Calculated properties

Crystal; Case; Method; Remark; Result
dimer-reconstructed Ge(100)-(2×1) surface with each dimer atom capped by one Cl; etch step (*Ge)2(*GeCl)GeCl + H(g) → (*Ge)2GeHCl + *GeCl• (H• breaking the Ge-Ge dimer bond), 1.28 nm² cell; rev-vdW-DF2//r2SCAN+rVV10; "not checked against measurements; the radical is already chemically bound"; pre-reaction adsorption energy, negative for a bound state -0.68 eV
polar orthorhombic (Pca21) Hf0.5Zr0.5O2 with V on 12.5% of the cation sites and N on 6.25% of the anion sites; stress-free, one quasi-random Hf14Zr14V4O60N4 cell, single domain, axis 1 the long one and 3 along the polarization as counted from fluorite; PBEsol; not checked against measurements; "e33 -1.97 C m⁻²; e31 -2.98 C m⁻²; e32 -1.95 C m⁻²; e15 -0.50 C m⁻²; e24 0.63 C m⁻²"
gaseous FeI2(CO)3; name: tricarbonyldiiodoiron; binary-encounter-Bethe (BEB) theory on Hartree-Fock orbitals with an ωB97M-V threshold; "not checked against measurements; Hartree-Fock's electronic state may differ from DFT's; a ground state's spin is unsure"; "peak electron-impact total ionization cross section (TICS) 20.1 Å²; incident electron energy at maximum ionization cross section 70 eV"
tetragonal GeO2; O vacancy defect neighboring an Al-for-Ge substitution, charge +1, atom: O with 2 Ge at 1.80 to 2.04 Å and 1 Al at 1.83 Å, 1.8 Å from the defect; r2SCAN ΔSCF; such values missed their lab check; "EB(O 1s) − EB(O 1s, perfect crystal) 0.47 eV; initial-state term of ΔEB(O 1s) (defective minus perfect crystal) 0.38 eV; final-state contribution to the O 1s core-level shift relative to the perfect crystal 0.09 eV"
α-cristobalite SiO2(101) with 4.9 single silanols per nm²; "band of the bend of CH bonded to two C and Hf (mixed with the C-C stretch of CH bonded to two C and Hf; the highest in wavenumber of 5 such; 2 modes per cell) at the reacting site before the step O-Hf(C5H5)(NMe2)2* → O-HfH(C5H5)(NMe2)* + MeN=CH2 (earlier: HfCp(NMe2)3 binds at O-H and loses NMe2 as HNMe2), 1.6 nm² cell"; r2SCAN+rVV10; such values missed their lab check in r2SCAN+rVV10; "harmonic frequency ω of the band's lowest-frequency mode 1462 1/cm; harmonic wave number of the uppermost mode in the band 1469 1/cm"
NbBr5 + BH3 → NbHBr4 + BH2Br (gas-phase ligand exchange); -; collision-limit rate theory on CCSD(T)//ωB97X-D3(BJ); "not checked against measurements; no saddle was found, and the real rate may be far lower"; "upper-bound log₁₀[k∞(100 °C)/(cm³ molec⁻¹ s⁻¹)] -9.5; upper-bound log₁₀[k∞(200 °C)/(cm³ molec⁻¹ s⁻¹)] -9.4; upper-bound log₁₀[k∞(300 °C)/(cm³ molec⁻¹ s⁻¹)] -9.3; upper-bound log₁₀[k∞(400 °C)/(cm³ molec⁻¹ s⁻¹)] -9.2"
aqueous conversion of [Zn(C5H5N)(H2O)5]²⁺ (octahedral, singlet, ligand bound by 1 ring N) to [Zn(C5H5N)(H2O)4]²⁺ (trigonal bipyramidal, singlet, ligand bound by 1 ring N); "balanced by liquid water; ligand, in any protonation state: pyridine"; PBE0-D3(BJ)/SMD//B3LYP-D4 with no outer waters; not checked against measurements; change in standard Gibbs free energy at 25 °C 2.4 kJ mol⁻¹
amorphous Si3N4 film surface with NH2 and NH site densities of 4.3 and 4.3 nm⁻², respectively; "Mo(C6H6)2 adsorbed on a full inhibitor layer of acetic acid (bound by AcOH + NH2* → C2H3O2* + NH3; 4.3 per nm²), 1.16 nm² cell, gas at 10 Pa"; transition-state theory on HSE06-D3(BJ)//r2SCAN+rVV10; "not checked against measurements; a structure isn't fully relaxed; one patch of a glass that a learned potential made; the slab has a lower form; with estimated vibrations"; base-10 logarithm of the equilibrium fractional coverage of the intact adsorbate at 250 °C, without reactions -6.1
gaseous Mo(HCOO)(OH)Cl2; -; PW6B95-D3(BJ)//ωB97X-D3(BJ); the singlet is spin-contaminated, so the true gap may be twice this; singlet–triplet gap (ES − ET) 33.6 kJ mol⁻¹
initially bare bixbyite In2O3(111), after adsorbing 3.4 HCl per nm²; reaction HCl(g) → HCl(surface, split or whole), 1.78 nm² cell; rev-vdW-DF2//r2SCAN+rVV10; not checked against measurements; "average reaction energy from zero to this coverage -1.78 eV; mean reaction energy between 1.7 nm⁻² and this coverage -1.26 eV"
amorphous oxide with a metal composition of In:Ga:Zn = 1:1:2; O atom (neighbours Zn at 1.83 Å (which has 4 O), Zn at 1.91 Å (4 O), Zn at 1.92 Å (4 O)), defect-free, quenched sample 1, 1 eV broadening, energy scale calibrated to ZnO's measured peak; r2SCAN with half a core hole; "not checked against measurements; a learned potential made the glass"; "O K-edge σ_abs at peak 1 of 5 0.76 Mb; maximum cross-section σ_max of O K-edge absorption peak 2 of 5 1.01 Mb; O K-edge absorption cross section at the 3rd of 5 peaks 0.94 Mb; peak absorption cross section σ_peak at the oxygen K edge (4th peak out of 5) 0.87 Mb; peak absorption cross section σ_peak at the oxygen K edge (5th peak out of 5) 0.52 Mb"
interstitial H in amorphous In-Ga oxide (In:Ga = 1:2); 180-atom sample no. 6; r2SCAN + transition-state theory; "a learned potential made the glass; the activation energy is too high, to judge by measurements"; "defect diffusivity at 100 °C in charge state +1, as log10(D in cm²/s) -17.1; defect diffusivity at 200 °C in charge state +1, as log10(D in cm²/s) -13.9; defect diffusivity at 300 °C in charge state +1, as log10(D in cm²/s) -11.9; defect diffusivity at 400 °C in charge state +1, as log10(D in cm²/s) -10.4"
the reaction CH3CCCCH3* → CH3CC* + CH3C* on Al/Ni-terminated NiAl(110); -; rev-vdW-DF2; this method missed its lab check; activation energy from the adsorbed reactant 1.31 eV
the second transition state in the aqueous cleavage of the Si-N bond of Si(OH)3-NH2 (a cluster model of silicon nitride) by water; "2 further explicit waters, in pure water, associative path; at this point: Si-N breaks"; B3LYP-D4/C-PCM; -; "length of the Si–N bond to the leaving group 2.435 Å; magnitude of the imaginary wavenumber 177 1/cm"
H-terminated Si(001)-(2×1) except at the reaction site; "reaction SiH3* + H* → SiH2* + H2(g) (elimination from an adsorbed fragment; the group's H leaves with the other site's H) at the two atoms of one dimer (Ge-SiH3 and Ge-H), 2.36 nm² cell"; RPBE//r2SCAN+rVV10; "not checked against measurements; the path's product lies well above the lowest"; energy change of reaction, final state = separated products 2.11 eV
self-trapped holes (peroxide, charge state +2) in amorphous In-Ga-O (In:Ga = 1:1); on atoms within a few Å of an O site at the top of the valence band, originally bonded to In at 2.00 Å, In at 2.04 Å; HISS; "a learned potential made the glass; not checked against measurements, and a related check on crystals missed; a single hole may be bound too weakly; one site in one model; includes a lasting rearrangement of the glass"; "(2+/+) thermodynamic transition level below the conduction band edge 1.86 eV; (2+/+) thermodynamic transition level above the valence band edge 1.64 eV"